BiSb3Se2Te4 (R3m); PET-OMat-S+D3(BJ) (machine-learned potential); G_VRH: 17.54 GPa; polycrystalline Young's modulus (Hill): 45.06 GPa; elastic stiffness coefficient c11: 65.88 GPa; elastic stiffness coefficient c12: 22.03 GPa; elastic stiffness coefficient c13: 25.13 GPa; elastic stiffness coefficient c33: 43.02 GPa
SnPbSi4Ge6 (Pm, #6); PET-OMAD-S (machine-learned potential); G_VRH: 33.24 GPa; polycrystalline Young's modulus (Hill): 84.70 GPa; highest Γ-point phonon frequency of the simulation cell: 443.9 1/cm; excess enthalpy over a mechanical mixture of Pmn21 SnSi2Ge3 and Pmn21 PbSi2Ge3: 0.886 meV per atom; νH: 0.274; longitudinal sound velocity vl (polycrystalline): 4.589 km/s
PtPd5Si3 (Amm2, #38); MACE-MPA-0 (machine-learned potential); G_VRH: 50.73 GPa; polycrystalline Young's modulus (Hill): 139.3 GPa; νH: 0.373; longitudinal sound velocity vl (polycrystalline): 4.938 km/s; S-wave velocity of the polycrystalline material: 2.221 km/s; Debye temperature derived from elastic moduli: 305.4 K
Ti2Mo2CN3 (Imm2, #44); MACE-MPA-0 (machine-learned potential); G_VRH: 124.1 GPa; polycrystalline Young's modulus (Hill): 327.8 GPa; νH: 0.321; longitudinal sound velocity vl (polycrystalline): 8.162 km/s; S-wave velocity of the polycrystalline material: 4.193 km/s; Debye temperature derived from elastic moduli: 647.9 K
ordered Mg0.5Cd0.5I2 (C2/m, #12); PET-OMat-S+D3(BJ) (machine-learned potential); G_VRH: 9.44 GPa; polycrystalline Young's modulus (Hill): 24.30 GPa; νH: 0.287
ThSiO4 (I4_1/amd, #141); MACE-MPA-0 (machine-learned potential); G_VRH: 61.00 GPa; polycrystalline Young's modulus (Hill): 162.0 GPa; elastic stiffness coefficient c11: 272.3 GPa; elastic stiffness coefficient c12: 41.38 GPa; elastic stiffness coefficient c13: 113.1 GPa; elastic stiffness coefficient c33: 386.1 GPa
Se (C2); MACE-MPA-0+D3(BJ) (machine-learned potential) (remark: doubtful: it relaxed to a cell whose proportions differ from the given one's by over 8%); G_VRH: 7.23 GPa; polycrystalline Young's modulus (Hill): 19.41 GPa; νH: 0.343; longitudinal sound velocity vl (polycrystalline): 2.575 km/s; S-wave velocity of the polycrystalline material: 1.258 km/s; Debye temperature derived from elastic moduli: 137.4 K [measured: Se (amorphous): Young's modulus 10.21 GPa (derived from measured elastic constants), Poisson's ratio 0.323, longitudinal speed of sound 1.84 km/s (ultrasonic), transverse speed of sound 0.96 km/s (290 K); Se (hexagonal, P3121): Debye temperature 150 K; Se (trigonal gray, P3121): shear modulus 6.6 GPa (polycrystal)]
Ga12Te9SeS2 (P31m, #157); PET-MAD-S 1.6+D3(BJ) (machine-learned potential); G_VRH: 17.67 GPa; polycrystalline Young's modulus (Hill): 43.75 GPa; highest Γ-point phonon frequency of the simulation cell: 299.5 1/cm; excess enthalpy over a mechanical mixture of P3m1 Ga4Te3Se and P3m1 Ga4Te3S: -0.659 meV per atom; νH: 0.238
ordered Al0.5In0.5N (P-4m2, #115); optB88-vdW; G_VRH: 74.01 GPa; polycrystalline Young's modulus (Hill): 190.4 GPa; excess enthalpy over a mechanical mixture of F-43m AlN and F-43m InN: 67.48 meV per atom; νH: 0.286; longitudinal sound velocity vl (polycrystalline): 6.822 km/s; S-wave velocity of the polycrystalline material: 3.732 km/s
LaBiScAlO6 (R3, #146); MACE-MPA-0+D3(BJ) (machine-learned potential); G_VRH: 78.83 GPa; polycrystalline Young's modulus (Hill): 200.2 GPa; elastic stiffness coefficient c11: 283.2 GPa; elastic stiffness coefficient c12: 132.5 GPa; elastic stiffness coefficient c13: 75.00 GPa; elastic stiffness coefficient c33: 206.6 GPa
GaTe (I4/mcm); DFT (PBEsol) (remark: doubtful); G_VRH: 22.16 GPa; polycrystalline Young's modulus (Hill): 53.96 GPa; elastic stiffness coefficient c11: 49.40 GPa; elastic stiffness coefficient c12: 19.14 GPa; elastic stiffness coefficient c13: 18.50 GPa; elastic stiffness coefficient c33: 81.80 GPa
Li2Ag (R3m, #160); MACE-MPA-0 (machine-learned potential); G_VRH: 8.84 GPa; polycrystalline Young's modulus (Hill): 24.16 GPa; elastic stiffness coefficient c11: 48.17 GPa; elastic stiffness coefficient c12: 32.74 GPa; elastic stiffness coefficient c13: 13.91 GPa; elastic stiffness coefficient c33: 55.68 GPa
MgSiO3 (C2/m); SevenNet-0 (machine-learned potential); G_VRH: 73.16 GPa; polycrystalline Young's modulus (Hill): 178.7 GPa; νH: 0.221; longitudinal sound velocity vl (polycrystalline): 7.971 km/s; S-wave velocity of the polycrystalline material: 4.770 km/s; Debye temperature derived from elastic moduli: 720.6 K [measured: MgSiO3 (enstatite, Pbca): Debye temperature 734 K (298 K, from elastic constants); MgSiO3 (orthorhombic): Poisson's ratio 0.216 (single crystal, 298 K, Hill average from single-crystal elastic constants, Brillouin scattering); MgSiO3 (perovskite (GdFeO3 type), Pnma): shear modulus 184.2 GPa (Hill average); MgSiO3 (perovskite, Pnma): longitudinal speed of sound 10.93 km/s (isotropic aggregate value), transverse speed of sound 6.57 km/s (298 K, Brillouin scattering); MgSiO3 (phase not stated): Young's modulus 90 GPa (ceramic)]
Mg2Li3NiIn2 (P-4m2); SevenNet-l3i5 (machine-learned potential); G_VRH: 16.89 GPa; polycrystalline Young's modulus (Hill): 44.61 GPa; highest Γ-point phonon frequency of the simulation cell: 383.6 1/cm; excess enthalpy over a mechanical mixture of Fm-3m MgNi2In and Fm-3m MgLi2In: -15.34 meV per atom; νH: 0.320; longitudinal sound velocity vl (polycrystalline): 3.877 km/s
In4Ga2P3As3 (P3m1); PET-MAD-S 1.6+D3(BJ) (machine-learned potential); G_VRH: 31.63 GPa; polycrystalline Young's modulus (Hill): 81.63 GPa; elastic stiffness coefficient c11: 110.7 GPa; elastic stiffness coefficient c12: 43.58 GPa; elastic stiffness coefficient c13: 36.24 GPa; elastic stiffness coefficient c33: 131.0 GPa
C (Fd-3m); DFT (PBE); G_VRH: 519.3 GPa; polycrystalline Young's modulus (Hill): 1115 GPa; elastic stiffness coefficient c11: 1053 GPa; elastic stiffness coefficient c12: 126.4 GPa; elastic stiffness coefficient c44: 560.3 GPa; νH: 0.073 [measured: shear modulus 540 GPa (diamond), Young's modulus 1143 GPa (diamond, CVD), C11 1070 GPa (diamond, single crystal), C12 124 GPa (cubic, single crystal), C44 576 GPa (diamond, 300 K), Poisson's ratio 0.07 (diamond, indenter)]
Mg2CdZnO4 (Cm); MACE-MPA-0 (machine-learned potential); G_VRH: 32.84 GPa; polycrystalline Young's modulus (Hill): 88.99 GPa; νH: 0.355; longitudinal sound velocity vl (polycrystalline): 5.685 km/s; S-wave velocity of the polycrystalline material: 2.695 km/s; Debye temperature derived from elastic moduli: 380.7 K
ordered TaAs0.5P0.5 (P-6m2, #187); SevenNet-l3i5 (machine-learned potential); G_VRH: 92.41 GPa; polycrystalline Young's modulus (Hill): 229.6 GPa; elastic stiffness coefficient c11: 209.5 GPa; elastic stiffness coefficient c12: 77.53 GPa; elastic stiffness coefficient c13: 122.2 GPa; elastic stiffness coefficient c33: 338.4 GPa
InGaO3 (R3c, #161); DFT (PBEsol); G_VRH: 75.59 GPa; polycrystalline Young's modulus (Hill): 198.4 GPa; elastic stiffness coefficient c11: 325.3 GPa; elastic stiffness coefficient c12: 158.8 GPa; elastic stiffness coefficient c13: 104.5 GPa; elastic stiffness coefficient c33: 236.8 GPa
SrLa (P-6m2, #187); SevenNet-0 (machine-learned potential); G_VRH: 4.88 GPa; polycrystalline Young's modulus (Hill): 13.44 GPa; elastic stiffness coefficient c11: 28.26 GPa; elastic stiffness coefficient c12: 16.74 GPa; elastic stiffness coefficient c13: 11.29 GPa; elastic stiffness coefficient c33: 29.06 GPa
PdS (P4_2/mmc, #131); PET-OMat-S (machine-learned potential); G_VRH: 20.36 GPa; polycrystalline Young's modulus (Hill): 57.02 GPa; elastic stiffness coefficient c11: 127.3 GPa; elastic stiffness coefficient c12: 45.75 GPa; elastic stiffness coefficient c13: 103.9 GPa; elastic stiffness coefficient c33: 205.5 GPa
Nb4ZnAg2Al6Si3 (Pmm2); PET-OMat-S (machine-learned potential); G_VRH: 77.11 GPa; polycrystalline Young's modulus (Hill): 192.7 GPa; highest Γ-point phonon frequency of the simulation cell: 368.2 1/cm
ordered In0.25Ga0.5Al0.25Sb0.25As0.75 (Cm, #8); PET-OMAD-S (machine-learned potential); G_VRH: 30.47 GPa; polycrystalline Young's modulus (Hill): 77.64 GPa; highest Γ-point phonon frequency of the simulation cell: 338.6 1/cm; excess enthalpy over a mechanical mixture of Cm InGa2AlSb4 and Cm InGa2AlAs4: 1.579 meV per atom; νH: 0.274; HV (empirical estimate): 4.600 GPa
ordered ZnSn0.25Si0.25Ge0.5N2 (P1, #1); PET-OMat-S (machine-learned potential); G_VRH: 89.84 GPa; polycrystalline Young's modulus (Hill): 226.1 GPa; highest Γ-point phonon frequency of the simulation cell: 805.2 1/cm; excess enthalpy over a mechanical mixture of Pc Zn2SnGeN4 and Pc Zn2SiGeN4: 0.035 meV per atom; νH: 0.258; longitudinal sound velocity vl (polycrystalline): 6.906 km/s